DFT results

We ran HSE06 on InTl2Sc3Te6 (C2/m) and found that its isotropic shear modulus μ (Hill approximation) is 21.81 GPa, its modulus of elasticity (Hill average) is 54.24 GPa, its highest zone-center phonon frequency of the computed cell is 239.5 cm-1, its mixing energy relative to ScInTe2 and ScTlTe2 in the R-3m structure is 0.497 meV/atom, its Voigt-Reuss-Hill Poisson ratio ν_VRH is 0.244 and its aggregate compressional wave velocity VP is 3.211 km/s.
When Ga2Pt2ScSr (P-3m1) is calculated with SCAN+rVV10, the DOS near EF (about ±0.2 eV) is 0.522 states/eV per atom.